First-principles data

[DD-RSH-CAM] HfZrO4 (space group Cmmm), H on O's site, on the 4g site with 1 Hf + 2 Zr neighbours at a mean 2.10 Å (remark: the carriers may be the host's own; this method missed its lab check): trap level Et − Ev (0/+1) = 5.63 eV, trap depth Ec − Et (0/+1) = 0.83 eV
[DFT-r2SCAN] amorphous InZnO_x (In/Zn = 1/1), O atom (neighbours Zn at 1.93 Å (which has 4 O), Zn at 1.96 Å (2 O), Zn at 1.97 Å (5 O), In at 2.12 Å (5 O); 3.06 Å from the defect) at an O vacancy (charge 0; the missing O was bonded to 1 In and 3 Zn; nearest metals Zn at 1.4 Å, Zn at 1.8 Å, Zn at 1.9 Å, In at 2.3 Å and Zn at 3.0 Å) (remark: not checked against measurements; a learned potential made the glass; with the core hole its sign may differ): ΔEB(O 1s, initial state) with respect to the pristine-film O average = 0.21 eV, ΔEB(O 1s, initial state) with respect to the same site in the defect-free cell = 0.28 eV
[optB88-vdW//rev-vdW-DF2] reaction Ir(acac)* → Ir* + acac* on Ir(211), acac: acetylacetonate (remark: this method puts whole depositions too far uphill): energy change of the surface reaction, each species adsorbed on its own = -0.15 eV
[r2SCAN+rVV10] pristine Ru(0001), band of the Hf-Cl stretch of Cl bonded to Hf and Ru (2 modes per cell) at the reacting site after the step HfCl4 → HfCl3* + Cl*, 1.0 nm² surface cell (remark: not checked against measurements; the product may have lower forms): IR intensity per cell from the dynamic dipole normal to the surface = 2.0 km/mol
[DD-PBE0 on HSE06 geometries] c-indium oxide, (V_In–Zn_In) defect complex, charge -1, spin 1/2, on the In site with 6 O at a mean 2.18 Å and the In site with 6 O at a mean 2.19 Å, about C1 symmetry, nucleus: In with 5 O at 2.09 to 2.20 Å, 3.36 Å from the atom with the most spin: ¹¹⁵In nuclear quadrupole coupling constant = 314 MHz, local spin population from Voronoi analysis = 0.000 electrons
[harmonic transition-state theory on optB88-vdW//rev-vdW-DF2] C2H5(ads) → C2H4(ads) + H(ads) on the Mo(321) surface (remark: the same calculation in rev-vdW-DF2 missed its lab check on barriers): log10 k_fwd (s⁻¹) at 200 °C = 11.6, log10 k_fwd (s⁻¹) at 300 °C = 11.8, log10 k_fwd (s⁻¹) at 400 °C = 12.0, 300 °C reverse rate constant per site at unit coverages, log10(k/s⁻¹) = 8.9
[HSE06 on r2SCAN geometries] a-In–Ga–Zn–O with cation ratio In:Ga:Zn = 2:3:1, Ga atom (bonded to 5 O at 1.89 to 2.03 Å), melt-quench model no. 2, without defects (remark: such values missed their lab check; a learned potential made the glass; the sign means little, as η is near 1): NQCC C_Q for Ga-71 = 13.6 MHz
[rev-vdW-DF2//r2SCAN+rVV10] rearranged F-bearing amorphous HfO2 surface in which 0.8 O atoms per nm² have each been replaced by 2 F, 1.20 nm² supercell (remark: one patch of a glass that a learned potential made): modification-induced vacuum level shift, measured against the potential deep inside the slab = -0.25 eV
[rev-vdW-DF2] cyclo[C(CHCH)CCHCHCH]* + O* → cyclo[C(CHC)CCHCHCH]* + OH* on Rh(211): dTS(C-H), breaking bond = 1.31 Å, r(H···O) of the newly forming bond in the transition structure = 1.39 Å, imaginary frequency of the transition state (magnitude, rigid slab) = 1365 cm-1, q_Bader(ads) at the TS = -1.27 e, change in forward activation energy on including zero-point energy = -0.15 eV
[DFT-r2SCAN] A-type lanthanum oxide, Ru diffusing interstitially, path: the lowest for long-range travel within one plane, charge +1 (remark: not checked against measurements): diffusion energy barrier = 2.09 eV, migration volume (positive if pressure raises the barrier) = 15.0 Å3
[LAK on r2SCAN geometries] amorphous InZnO_x (In/Zn = 1/5), O atom (bonded to 4 Zn; 3.19 Å from the defect) at interstitial H (charge -1; as H on metal; nearest metals Zn at 1.7 Å, Zn at 1.9 Å, Zn at 2.3 Å, Zn at 2.6 Å and Zn at 3.1 Å) (remark: such values missed their lab check; a learned potential made the glass; usually not the lowest form at this charge): C_Q (e²qQ/h) of ¹⁷O = -1.91 MHz
[DFT-r2SCAN] β-silicon nitride, N_Si center, defect charge -1, C1 point symmetry (remark: the defect has a further local mode, which wasn't calculated): average distance between the defect N atom and 2 neighboring N atoms = 1.352 Å, net integrated spin magnetization = 0 Bohr magnetons